Computed values

Formula; Space group; Method; Remark; Formation energy [eV per atom]
orthorhombic Ba2HfTiSe6; Pmm2; PW91; doubtful: it includes the strain energy of another functional's geometry; -1.63
monoclinic ScGaO3; C2/m; GGA-PBEsol; doubtful: it includes the strain energy of another functional's geometry; -2.73